crystal & symmetry & case & functional & remark & result \\
\hline
NbWS$_{4}$ & No. 187 & neutral tungsten self-interstitial, 24-atom cell & PBE & doubtful: the average over energy may be far from the value at the Fermi level itself, and can even change the other way & average DOS within approximately ±0.4 eV of the Fermi level 0.314 states/eV per atom \\
As2Te3 & - & sheet & PBE & - & theoretical widest gap in the density of states around E$_{F}$ 0.581 eV; theoretical energy gap between occupied and unoccupied states 0.581 eV \\
CuInF$_{4}$ & No. 12 & - & PBE+U+D3(BJ) & doubtful & theoretical E$_{gap}$ 0.00 eV \\
SnSiO$_{4}$ & No. 65 & neutral oxygen monovacancy (4-fold site), 24-atom cell, from the pure elements & r2SCAN & - & formation energy E$_{f}$ 4.03 eV \\
Mg$_{3}$Cd$_{3}$S$_{3}$Te$_{2}$Se & No. 157 & (10-10) slab, 6.5 Å film & PBE & - & CBM depth below vacuum 3.82 eV \\
In3GaTeSe3 & P3m1 & neutral Ga vacancy, 32-atom cell & PBE+D3(BJ) & - & mean radial shift ⟨Δr⟩ of the defect's first neighbours (negative if inward) -0.542 Å; greatest distance moved by any host atom 1.010 Å \\
MnFe$_{2}$Co$_{2}$ & No. 12 & (001) slab, 4.4 Å film & PBEsol & - & average DOS within approximately ±0.2 eV of the Fermi level 1.204 states/eV per atom; spin polarization ratio near the Fermi energy -4.01 %; largest single-site spin moment (m$_{max}$) 2.676 Bohr magnetons \\
HgBa$_{2}$CuO$_{4}$ & No. 123 & neutral barium monovacancy, 32-atom cell & r2SCAN & - & mean radial shift ⟨Δr⟩ of the defect's first neighbours (negative if inward) 0.165 Å; greatest distance moved by any host atom 0.198 Å \\
Ga$_{2}$SeS & No. 187 & - & optB88-vdW & - & volume 23.7 Å³ per atom \\
GeCrTe$_{3}$ & - & neutral chromium monovacancy in a sheet, 30-atom cell & r2SCAN & doubtful: the moment doesn't fit the electron count, so bands are partly filled on this k-mesh & total spin magnetic moment of the cell 13 Bohr magnetons; largest single-site spin moment (m$_{max}$) 3.326 Bohr magnetons \\
GeSiO$_{4}$ & No. 9 & - & SevenNet-l3i5 (machine-learned potential) & - & formation energy -2.19 eV per atom \\
tetragonal WSi2 & I4/mmm & (110) surface, 4.5 Å film & AM05 & - & average DOS within approximately ±0.2 eV of the Fermi level 0.678 states/eV per atom \\